Crystal	Symmetry	System	Theory	Remark	Substitution energy E_sub [eV]
normal spinel NiAl2O4	-	germanium substituting for aluminum (Ge_{Al}), on 1 of 16 sublattice sites	r2SCAN meta-GGA	doubtful: the cells may be in different spin or electronic states, so their differences needn't come from the stated change	1.51
LiCd2InTe4	No. 121	silicon substituting for indium (Si_{In}), on 1 of 4 sublattice sites	HSE06 hybrid DFT	doubtful: it includes the strain energy of another functional's geometry	2.25
SrMg9Y2	No. 12	lead substituting for magnesium (Pb_{Mg}) (site 2 of 3), on 1 of 27 sublattice sites	MACE-MPA-0 (machine-learned potential)	-	-0.67
BeAg2SiSe4	No. 82	zinc substituting for silver (Zn_{Ag}) (site 1 of 2), on 1 of 10 sublattice sites	BEEF-vdW	doubtful: it includes the strain energy of another functional's geometry	0.73
Ta2VO6	No. 136	titanium substituting for tantalum (Ti_{Ta}), on 1 of 8 sublattice sites	DFT (PBEsol)	not the ground state	-1.41
KAgF6	No. 166	mercury substituting for silver (Hg_{Ag}), on 1 of 4 sublattice sites	r2SCAN meta-GGA	doubtful: two programs disagree under PBEsol	1.16
Hf8C4N	No. 166	zirconium substituting for hafnium (Zr_{Hf}) (3-fold site), on 1 of 16 sublattice sites	SevenNet-0 (machine-learned potential)	-	0.16
Ba2LaRuO6	R-3	As substituting for O, 1 in 18	DFT (PBEsol)	not the ground state	4.83
BaLa2O4	Fd-3m	Sr substituting for Ba, 1 in 4	vdW-DF-cx	doubtful: it includes the strain energy of another functional's geometry	-0.01
Cu5Si2S7	No. 1	gallium substituting for silicon (Ga_{Si}), on 1 of 4 sublattice sites	DFT (PBEsol)	-	0.18
Sr2FeNiO6	No. 225	manganese substituting for iron (Mn_{Fe}), on 1 of 4 sublattice sites	r2SCAN meta-GGA	doubtful	-1.22
ZrPtSi2	No. 63	gallium substituting for silicon (Ga_{Si}) (3-fold site), on 1 of 36 sublattice sites	DFT (PBEsol)	doubtful	0.57